diamond-cubic Ge, substitutional niobium, at the measured lattice, charge -1, spin 1, about Td symmetry, nucleus: Ge with 4 Ge at 2.44 to 2.45 Å, 4.04 Å from the atom with the most spin, mean of 12 alike by HSE06 hybrid DFT (remark: the isotropic part lacks core polarization) → ⁷³Ge Fermi contact hyperfine interaction -8.54 MHz, uniaxial part (A∥ − A_iso)/2 of the Ge-73 hyperfine tensor -0.26 MHz
zinc-blende SiGe (space group F-43m, #216), tin–vacancy complex (Sn_Ge–V_Si), an ordered alloy, charge +1, spin 1/2, about Cs symmetry, nucleus: Ge with 3 Si at 2.40 to 2.43 Å, with the most spin by HSE06 hybrid DFT (remark: sensitive to the k-mesh; the isotropic part lacks core polarization) → ⁷³Ge Fermi contact hyperfine interaction -119 MHz, uniaxial part (A∥ − A_iso)/2 of the Ge-73 hyperfine tensor -15.2 MHz